Simulation summary

Crystal & Symmetry & Theory & Resistivity times mean free path along worst axis [×10⁻¹⁶ Ω m²] \\
\hline
Y$_3$ScAl$_8$ & P3m1, trigonal & r²SCAN & 16.6 \\